DFT results

La4Sb3 (I-43d), (211) surface; DFT (r2SCAN); surface formation energy 0.86 J m-2
FeIn(BO3)2 (R-3), gap: HSE06, wavelength: 589, thickness: 500; an independent-particle absorption spectrum (r²SCAN+U, shifted to HSE06's gap); calculated energy of the absorption threshold above the fundamental gap 0.08 eV; 589 nm refractive index 1.95; Δn(589 nm) 0.096